{"formula": "rutile magnesium fluoride", "sg": "P42/mnm, No. 136", "experiment": "static permittivity 5.1", "xc": "HSE06 hybrid DFT", "static permittivity": 5.3}
{"formula": "LiGaO2 (lithium gallate)", "sg": "Pna21, No. 33", "experiment": "static permittivity 8.5 (for longitudinal-wave transducer element)", "xc": "r2SCAN meta-GGA", "static permittivity": 6.5}
{"formula": "BaCoF4", "sg": "Cmc21, No. 36", "xc": "DFT (PBEsol)", "static permittivity": 13.8}
{"formula": "Ba3NiTa2O9 (barium nickel tantalate)", "sg": "P-3m1, No. 164", "experiment": "static permittivity 23 (perovskite, ceramic, microwave, about 7 GHz)", "xc": "HSEsol", "static permittivity": 24.0}
{"formula": "B2BaCuO5", "sg": "C2, No. 5", "experiment": "static permittivity 7.3 (ceramic, microwave frequency)", "xc": "PBEsol+U", "remark": "on the crystal relaxed again in that, with a U of 7 eV on Cu", "static permittivity": 8.6}
{"formula": "HoFeO3", "sg": "Pnma", "xc": "r2SCAN+rVV10, with HSE06's ε∞", "static permittivity": 26.8}
{"formula": "ZrSe3 (zirconium triselenide)", "sg": "P21/m, No. 11", "xc": "r2SCAN+D3", "static permittivity": 12.5}
{"formula": "BaNd2O5Zn", "sg": "I4/mcm, No. 140", "experiment": "static permittivity 22.6 (ceramic, at 8.9 GHz)", "xc": "revPBE+D3", "static permittivity": 27.3}